[DFT-LDA] CaIrSn [P4/nmm], (100) surface, 11.0 Å film: work function = 3.22 eV
[r2SCAN meta-GGA] rhombohedral BaGe7P12 [R-3]: volume = 21.8 Å³ per atom
[OFR2] cubic GdAuCu4 [F-43m], Zn_Cu, 1 in 16 (remark: doubtful: it includes the strain energy of another functional's geometry): substitution energy = -0.21 eV
[rVV10] Mg4Pt2Ga3, (100) thin film, about 14 Å thick (on the ordered crystal's own axes), with Li for the outermost Mg: density of states within about 0.2 eV of the Fermi level = 0.393 states/eV per atom
[r2SCAN meta-GGA] orthorhombic CoPt6Ni5 (010) [Cmmm], 5.7 Å film: surface energy = 2.30 J/m²
[PET-OMat-S (machine-learned potential)] tetragonal Mo3Cr4 [I4/mmm]: lowest optical phonon at the zone centre (negative if imaginary) = 84.29 cm⁻¹
[r2SCAN+rVV10] tetragonal Pd5AgZn4 (110) [P4/mmm], 8.2 Å film (remark: doubtful): density of states within about 0.2 eV of the Fermi level = 0.312 states/eV per atom
[DFT-LDA] orthorhombic Ti3Ru (010) [Immm], 4.4 Å film: density of states within about 0.2 eV of the Fermi level = 1.466 states/eV per atom